Simulation summary

formula; space group; case; functional; remark; result
CaPbGe2O6; P4/mmm; in the unit cell of SrPbGe2O6; DFT-PBEsol; -; "mean distance to the closest neighbouring atom 2.067 Å; avg. NN distance at the Ca site (12 neighbors) 2.678 Å"
Hg2SSe; R3m; -; DFT-PBEsol; doubtful; "mean distance to the closest neighbouring atom 2.575 Å; c-axis length 20.88 Å"
mercury zinc sulfide (HgZn3S4); P3m1; [1-100], [11-20] shear strain component = +1.12%; DFT-r2SCAN; -; "mean distance to the closest neighbouring atom 2.353 Å; shortest Zn–neighbor distance in the first coordination shell 2.313 Å; longest Zn–X distance (X = first-shell neighbor) 2.370 Å"
PbSi5Ge6; P3m1; [0001] axis strained by +3%, remaining dimensions unchanged; DFT-r2SCAN; -; "mean distance to the closest neighbouring atom 2.454 Å; shortest Si–neighbor distance in the first coordination shell 2.428 Å; longest Si–X distance (X = first-shell neighbor) 2.469 Å"
WMo3S4Se4; Pm; (001) in-plane biaxial strain of -3%, no out-of-plane cell relaxation; PBE+D3(BJ); -; "mean distance to the closest neighbouring atom 2.423 Å; shortest Se–neighbor distance in the first coordination shell 2.504 Å; longest Se–X distance (X = first-shell neighbor) 2.517 Å"
scandium gallium oxide (ScGaO3); R3c; in the unit cell of InGaO3; DFT-PBE; -; "mean distance to the closest neighbouring atom 2.003 Å; avg. NN distance at the Sc site (6 neighbors) 2.159 Å"
platinum diselenide; -; 2D sheet, in the unit cell of PtS2; DFT-PBE; -; "mean distance to the closest neighbouring atom 2.498 Å; geometric thickness (center to center of the outermost atoms) 2.823 Å; avg. NN distance at the Se site (3 neighbors) 2.498 Å"
Y7GaN8; P3m1; on the lattice of In7GaN8; DFT-PBEsol; -; "mean distance to the closest neighbouring atom 2.103 Å; avg. NN distance at the Y site (4 neighbors) 2.156 Å"
ZrTi5N4O6; Cm; (001) in-plane biaxial strain of +1%, no out-of-plane cell relaxation; DFT-PBE; -; "mean distance to the closest neighbouring atom 1.982 Å; shortest Zr–neighbor distance in the first coordination shell 2.028 Å; longest Zr–X distance (X = first-shell neighbor) 2.267 Å"
HgMgSeTe; R3m; +6.75% shear strain between [11-20] and [0001]; DFT-PBEsol; -; "mean distance to the closest neighbouring atom 2.671 Å; shortest Hg–neighbor distance in the first coordination shell 2.676 Å; longest Hg–X distance (X = first-shell neighbor) 2.789 Å"
Ni4AuCuSn2; R-3m; +4.5% biaxial strain in the (0001) plane, other dimensions held; DFT-PBEsol; -; "mean distance to the closest neighbouring atom 2.559 Å; shortest Cu–neighbor distance in the first coordination shell 2.539 Å; longest Cu–X distance (X = first-shell neighbor) 2.686 Å"
CuPt-ordered Ga2PAs; R3m; (0001) in-plane biaxial strain of +2.25%, no out-of-plane cell relaxation; DFT-PBE; -; "mean distance to the closest neighbouring atom 2.440 Å; shortest P–neighbor distance in the first coordination shell 2.400 Å; longest P–X distance (X = first-shell neighbor) 2.465 Å"
BAlN2; P-4m2; -1.5% biaxial strain in the (001) plane, other dimensions held; DFT-PBEsol; -; "mean distance to the closest neighbouring atom 1.675 Å; shortest B–neighbor distance in the first coordination shell 1.623 Å; longest B–X distance (X = first-shell neighbor) 1.623 Å"
gallium aluminum nitride (GaAlN2); Cm; (100) in-plane biaxial strain of +2%, no out-of-plane cell relaxation; DFT-PBEsol; -; "mean distance to the closest neighbouring atom 1.929 Å; shortest N–neighbor distance in the first coordination shell 1.907 Å; longest N–X distance (X = first-shell neighbor) 1.985 Å"
Ca3Zr3Sn2C2; P-4m2; +1% biaxial strain in the (100) plane, other dimensions held; DFT-PBEsol; -; "mean distance to the closest neighbouring atom 2.515 Å; shortest C–neighbor distance in the first coordination shell 2.222 Å; longest C–X distance (X = first-shell neighbor) 2.509 Å"
lead cadmium sulfide (PbCdS2); P-6m2; in the unit cell of PbCdSe2; r2SCAN+rVV10; -; "mean distance to the closest neighbouring atom 2.617 Å; average distance from the S site to its first coordination shell 2.661 Å"